Calculated properties

With rev-vdW-DF2 on r²SCAN+rVV10 geometries, we obtain for one Kr atom in a-TiSi₂O₆ (at the minimum-energy site of one simulation cell, centre 3.05 Å from the closest atom of the guest-free glass, closest contact Kr···O = 3.16 Å) (remark: not checked against measurements; a learned potential made the glass) an E_sol (vs. free gas, < 0 if bound) of -0.21 eV.
Calculations on a shorted capacitor of wurtzite ZnO (0001) between Zr-ended ZrN(111) electrodes (8 cation planes thick, rock-salt ZrN strained to fit the film, single domain) with r²SCAN+rVV10 (remark: not checked against measurements; an interface reacted; a band edge is near the Fermi level in r2SCAN+rVV10, so carriers may spill into the film) yield a zero-field surface-normal polarization of the local structure at mid-thickness (layered hexagonal P6₃/mmc phase taken as P = 0) of 84.7 μC cm⁻².
Calculations on an O atom (bonded to 2 Si at 1.61 to 1.62 Å with an angle of 155°; 4.1 Å from the defect's centre; 0.3 Å into the amorphous SiO2 from the interface) at a Si vacancy with added 3 H (charge 0; spin moment 1 μB; 3.3 Å into the Si from the interface) in a stack of SiO₂/Si(001) (model 3) with PBEsol ΔSCF on HSE06 geometries (remark: atoms' shifts narrowly missed their lab check; one small model of the interface) yield a ΔE_init(O 1s) relative to the mean binding energy inside defect-free a-SiO₂ of -0.11 eV and a core-hole screening part of the oxygen 1s XPS peak shift from the mean position inside the defect-free amorphous SiO₂ layer of -0.85 eV.
With r²SCAN+rVV10//rev-vdW-DF2, we obtain for the reaction Ir(CH2CHCH2)3* → Ir(CH2CHCH2)2(CH2CCH2)* + H* on Ir(111) precovered with 5.0 O per nm² (1.61 nm² cell) (remark: the same calculation in rev-vdW-DF2 missed its lab check on clean surfaces' barriers) an activation energy from the adsorbed reactant of 0.43 eV and a transition-state energy relative to that on the clean surface, both referenced to the gas phase of 0.03 eV.